DFT results

Eu7Cl2F12 (space group P-6)
functional: r2SCAN and HSE06
band center of the strongest IR absorption: 220 1/cm
integrated intensity of the strongest infrared absorption band: 1060 km/mol
IR intensity summed over all modes: 4393 km/mol
ω_LO,max: 383 1/cm

YScIn6 (space group P4/mmm)
functional: r2SCAN
bulk resistivity at room temperature: 15.0 uOhm cm

Rb2PtF6 (space group P-3m1), holes
functional: HSE06 with spin–orbit coupling
remark: The holes are so heavy that they may hop rather than move in bands, which the calculation assumes
600 K Seebeck coefficient when doped to 1e+18 carriers per cubic centimeter: 834 uV/K
600 K Seebeck coefficient when doped to 1e+19 carriers per cubic centimeter: 636 uV/K
600 K Seebeck coefficient when doped to 1e+20 carriers per cubic centimeter: 437 uV/K
600 K Seebeck coefficient when doped to 1e+21 carriers per cubic centimeter: 233 uV/K

V4Ba3O13 (space group C2/c)
functional: r2SCAN
clamped-ion dielectric permittivity ε(∞): 3.32
ε_ion: 6.40
refractive index (RI): 1.82
optical birefringence: 0.054
reflectivity below the band gap: 0.085
electronic polarizability: 35.1 Å³ per formula unit

NiGeF6 (space group P-31c), at 300 K
functional: r2SCAN+U
lattice contribution to the thermal conductivity parallel to a: 8.1 W/mK
κ_ph ∥ b: 8.1 W/mK
κ_lat (c axis): 10 W/mK

Ruddlesden-Popper TiYNaO4 (space group Pbcm), conduction-band electrons
functional: HSE06 with spin–orbit coupling
900 K Seebeck coefficient when doped to 1e+18 carriers per cubic centimeter: -662 uV/K
900 K Seebeck coefficient when doped to 1e+19 carriers per cubic centimeter: -464 uV/K
900 K Seebeck coefficient when doped to 1e+20 carriers per cubic centimeter: -266 uV/K
900 K Seebeck coefficient when doped to 1e+21 carriers per cubic centimeter: -80 uV/K

Nb2CaO4 (space group Pbcm)
functional: r2SCAN
clamped-ion dielectric permittivity ε(∞): 7.92
ε_ion: 3.74
refractive index (RI): 2.81
optical birefringence: 1.146
reflectivity below the band gap: 0.226
electronic polarizability: 14.6 Å³ per formula unit

Be17Nb2 (space group R-3m)
functional: r2SCAN with spin–orbit coupling
remark: The undoped crystal's own electrons and holes change the coefficient by 10 μV/K or more up to 10²¹ per cm³ at 300 K, up to 10²¹ at 600 K and up to 10²¹ at 900 K, and the second set's often at heavier doping and lower temperature too. Those values hang on the overlap, and on giving electrons and holes the same relaxation time
intrinsic Seebeck coefficient at 300 K with DOS scattering: -2 uV/K
intrinsic Seebeck coefficient at 600 K with DOS scattering: -5 uV/K
intrinsic Seebeck coefficient at 900 K with DOS scattering: -5 uV/K

AlNi2Ti2Sb (space group I-42d), at 600 K
functional: r2SCAN
lattice thermal conductivity along the a axis within a single 100 nm grain: 4.3 W/mK
b-axis lattice thermal conductivity of a single 100 nm grain: 4.3 W/mK
phonon thermal conductivity in the c direction inside one 100 nm grain: 3.9 W/mK

Mo2Ta2O11 (space group R-3m), conduction-band electrons
functional: r2SCAN with spin–orbit coupling
600 K Seebeck coefficient when doped to 1e+18 carriers per cubic centimeter: -569 uV/K
600 K Seebeck coefficient when doped to 1e+19 carriers per cubic centimeter: -373 uV/K
600 K Seebeck coefficient when doped to 1e+20 carriers per cubic centimeter: -190 uV/K
600 K Seebeck coefficient when doped to 1e+21 carriers per cubic centimeter: -82 uV/K

GaLaSrO4 (space group I4mm), at 300 K
functional: r2SCAN
median free path ℓ of the phonons that carry heat: 34 nm
median velocity of the phonons responsible for heat conduction: 3.4 km s⁻¹
τ_median of heat-conducting phonons: 10 ps

β-GaS, at 600 K
functional: r2SCAN+rVV10
median v_g of heat-carrying phonons along the κ_max direction: 2.2 km s⁻¹
median lifetime of the phonons responsible for heat conduction along the easiest heat-flow direction: 19 ps